C2/m Y2Si2O7(110) on P-1 CaGe2O5(10-1) / r²SCAN+rVV10 with HSE06 band edges / VBO (Y2Si2O7 − CaGe2O5) -0.205 eV / CBO (Y2Si2O7 − CaGe2O5) 1.74 eV
Li (110)/PdCoO2 (01-12) stack / r²SCAN+rVV10 / W_sep 2.58 J m⁻² / smallest cross-interface atomic separation 1.91 Å / work function difference (Li minus PdCoO2) -1.84 eV
tetragonal MoO2 (001)/PbS (100) stack, coincidence cell 2 / r²SCAN+rVV10 (remark: this method failed a lab check: work of separation) / W_sep 1.02 J m⁻²
TaS2 (0001)/Ba3As14 (011) stack / r²SCAN+rVV10 (remark: this method failed a lab check: work of separation) / W_sep 0.461 J m⁻²
I4/mmm In(101) on P63/mcm Y5Si3(0001) / r²SCAN+rVV10 / W_sep 2.33 J m⁻² / smallest cross-interface atomic separation 2.79 Å / work function difference (In minus Y5Si3) 1.56 eV
Ga (010) coating on fluorite-structured SrF2 (110) / r²SCAN+rVV10 with HSE06 band edges / Schottky barrier Φn 3.72 eV
Ag (110)/SrP (10-10) stack / r²SCAN+rVV10 (remark: this method failed a lab check: work of separation) / W_sep 1.55 J m⁻²
Na2O (111) on a CaF2 (111) substrate, coincidence cell 2 / r²SCAN+rVV10 with HSE06 band edges / VBO (Na2O − CaF2) 5.70 eV / CBO (Na2O − CaF2) -0.203 eV